HSE06 predicts that W substituting for Al in chalcopyrite CuAlS2 (space group I-42d) (1 in 8) has a theoretical ε(lowest unoccupied) − ε(highest occupied) of 1.116 eV, a total spin moment m_s of the cell of 1 μB and a maximum site-projected spin moment of 0.598 μB.
vdW-DF3-opt1 gives trigonal Cd₅S₄Te₂Zn (space group P3m1, trigonal) a theoretical ε(lowest unoccupied) − ε(highest occupied) of 0.000 eV.
HSE06 gives neutral Zn_Ti (site 2 of 2) in rhombohedral MnO₆Ti₂Zn (space group R3, rhombohedral) (40-atom cell) a theoretical ε(lowest unoccupied) − ε(highest occupied) of 1.704 eV, a total spin moment m_s of the cell of 18 μB and a maximum site-projected spin moment of 4.312 μB.
HSE06 predicts that stannite-type CdCu₂SnTe₄ has a theoretical ε(lowest unoccupied) − ε(highest occupied) of 0.685 eV.
HSE06 gives Al_Ga in cubic Ga₂La₅Ru₃ (space group I2₁3, cubic) (1 in 8) a theoretical ε(lowest unoccupied) − ε(highest occupied) of 0.000 eV.
HSE06 predicts that Ni substituting for Ga in GaS (space group R-3m) (1 in 14) has a theoretical ε(lowest unoccupied) − ε(highest occupied) of 0.955 eV, a total spin moment m_s of the cell of 1 μB and a maximum site-projected spin moment of 1.018 μB.
HSE06 predicts that Na3VF6 (space group P21/c) has a theoretical ε(lowest unoccupied) − ε(highest occupied) of 3.715 eV and a maximum site-projected spin moment of 1.653 μB.
HSE06 predicts that triclinic ordered Ta₀.₃₇₅Nb₀.₆₂₅P (space group P1, triclinic) has a theoretical ε(lowest unoccupied) − ε(highest occupied) of 0.066 eV.
HSEsol predicts that Mn_Sn in tetragonal Cu₂HgSnTe₄ (space group I4̄2m, tetragonal) (1 in 4) (remark: doubtful: the moment doesn't fit the electron count, so bands are partly filled on this k-mesh) has a theoretical ε(lowest unoccupied) − ε(highest occupied) of 0.000 eV, a total spin moment m_s of the cell of 3.75 μB and a maximum site-projected spin moment of 4.361 μB.
PBEsol predicts that neutral Ni_Br in hexagonal Br₃FrNi (space group P6₃/mmc, hexagonal) (30-atom cell) has a theoretical ε(lowest unoccupied) − ε(highest occupied) of 0.049 eV.
HSE06 predicts that Ni_Ag in monoclinic AgCNO (space group P2₁/m, monoclinic) (1 in 8) has a theoretical ε(lowest unoccupied) − ε(highest occupied) of 3.099 eV, a total spin moment m_s of the cell of 1 μB and a maximum site-projected spin moment of 0.939 μB.
PBEsol gives monoclinic Ag₄Ge₂Hg₂PS₇ (space group Cm, monoclinic) (far pair) a theoretical ε(lowest unoccupied) − ε(highest occupied) of 0.000 eV.
PBEsol predicts that monoclinic AlAs₄GaIn₂ (space group Pm, monoclinic) has a theoretical ε(lowest unoccupied) − ε(highest occupied) of 0.080 eV.
mBEEF predicts that Ga substituting for Pb (site 4 of 4) in Pb4Sn2S3Se3 (space group P1) (1 in 8) has a theoretical ε(lowest unoccupied) − ε(highest occupied) of 0.000 eV.
LDA gives neutral V_F in trigonal AlCsF₆Hg (space group P312, trigonal) (27-atom cell) a theoretical ε(lowest unoccupied) − ε(highest occupied) of 0.210 eV.
DD-r2SCANH gives Mo_Si in γ-dimagnesium silicate (1 in 8) a theoretical ε(lowest unoccupied) − ε(highest occupied) of 5.835 eV, a total spin moment m_s of the cell of 2 μB and a maximum site-projected spin moment of 1.211 μB.
HSE06 gives neutral Pᵢ in monoclinic ordered Ta₀.₅Nb₀.₅P (space group Pc, monoclinic) (32-atom cell) a theoretical ε(lowest unoccupied) − ε(highest occupied) of 0.000 eV.
PBEsol predicts that Ge_As in hexagonal AsCaCu (space group P6₃/mmc, hexagonal) (1 in 8) has a theoretical ε(lowest unoccupied) − ε(highest occupied) of 0.000 eV.
HSE06 predicts that Cr_Co in rhombohedral CoF₆Pt (space group R3̄, rhombohedral) (1 in 4) has a theoretical ε(lowest unoccupied) − ε(highest occupied) of 0.000 eV, a total spin moment m_s of the cell of 11 μB and a maximum site-projected spin moment of 2.773 μB.
WC predicts that Fe_Mn in tetragonal F₇K₂Mn₂Rb (space group I4/mmm, tetragonal) (1 in 4) (remark: not the ground state) has a theoretical ε(lowest unoccupied) − ε(highest occupied) of 0.257 eV.
DD-r2SCANH predicts that neutral V_H (site 2 of 3) in triclinic H₃LiO₆Se₂ (space group P1, triclinic) (72-atom cell) has a theoretical ε(lowest unoccupied) − ε(highest occupied) of 4.001 eV, a total spin moment m_s of the cell of 1 μB and a maximum site-projected spin moment of 0.354 μB.
rev-vdW-DF2 gives trigonal Br₂GeLa₂ (space group P3̄m1, trigonal) a theoretical ε(lowest unoccupied) − ε(highest occupied) of 0.189 eV.
HSE06 gives Ir substituting for Cu (site 2 of 2) in Cu2ZnGeTe4 (space group I-4) (1 in 8) a theoretical ε(lowest unoccupied) − ε(highest occupied) of 0.000 eV.
HISS predicts that As_Se in monoclinic Ag₂CdS₃SeSi (space group Cm, monoclinic) (1 in 4) has a theoretical ε(lowest unoccupied) − ε(highest occupied) of 1.276 eV, a total spin moment m_s of the cell of 1 μB and a maximum site-projected spin moment of 0.324 μB.